r2SCAN meta-GGA run on AgScAs2(100) surface (space group P4/nmm), film thickness 9.6 Å finished: avg. NN distance rNN = 2.686 angstrom, slab thickness d between the centres of the outermost atoms = 8.148 angstrom, min. internuclear distance = 2.565 angstrom
MACE-MPA-0 (machine-learned potential) run on BeO (space group Pm-3n), neutral Be vacancy, 48-atom cell, O-rich finished: formation energy = -0.62 eV
DFT (PBEsol) run on In3P2As (space group Pmm2), neutral In antisite on the As site (In_As), 24-atom host supercell, chemical potentials taken from the elemental phases (remark: doubtful) finished: formation energy = 2.14 eV
r2SCAN meta-GGA run on LiNaPo (space group P4/nmm), neutral Na vacancy (V_Na), 24-atom host supercell, chemical potentials taken from the elemental phases finished: formation energy = 2.39 eV
r2SCAN meta-GGA run on Al2GaTi3, (100)-cut slab, t_film ≈ 8 Å, surface ∥ parent {112}_tet finished: DOS near EF (about ±0.2 eV) = 1.077 states/eV per atom
DFT (PBEsol) run on Cu4Au4Ge (space group I4/mmm), In-for-Au substitution (In_Au), sublattice concentration 1/12 (remark: doubtful) finished: ΔE_sub = 0.01 eV
DFT-LDA run on WNa3O3F3 (space group R3) finished: heat of formation = -2.84 eV atom⁻¹
SOGGA run on ordered GaP0.625Sb0.375 (space group R3), neutral P vacancy (V_P) (site 2 of 3), 32-atom host supercell, chemical potentials taken from the elemental phases (remark: doubtful: it includes the strain energy of another functional's geometry) finished: formation energy = 1.21 eV
AM05 run on Sn2Au2PdSb2(110) surface (space group C2/m), film thickness 7.9 Å finished: calculated bandgap = 0.00 eV
r2SCAN+SOC run on Hf2TiInN (space group P4/mmm), neutral Ti-on-In antisite, 30-atom cell, from the pure elements finished: formation energy = -0.04 eV
optB88-vdW run on Rh2Pd3 (space group R-3m), (10-11) surface, 9.4 Å film finished: DOS near EF (about ±0.2 eV) = 1.718 states/eV per atom
HSEsol run on Hf3CSb (space group Cmcm) finished: DOS near EF (about ±0.4 eV) = 0.317 states/eV per atom
DFT (PBEsol) run on Bi2Ca4Sb (space group I-42d) finished: DOS near EF (about ±0.4 eV) = 0.587 states/eV per atom
r2SCAN+SOC run on RhTaSi (space group Pnma), vanadium-for-Ta substitution, sublattice concentration 1/8 (remark: doubtful: it includes the strain energy of another functional's geometry) finished: ΔE_sub = 0.61 eV
BEEF-vdW run on NiCo2(001) surface (space group I41/amd), film thickness 10.3 Å finished: DOS near EF (about ±0.2 eV) = 1.113 states/eV per atom, largest local magnetic moment (spin contribution) = 1.884 μB
r2SCAN+rVV10 run on AlIn6Sb7 (space group Cm), Sn-for-In substitution (Sn_In) (site 4 of 6), sublattice concentration 1/18 (remark: doubtful) finished: ΔE_sub = 1.03 eV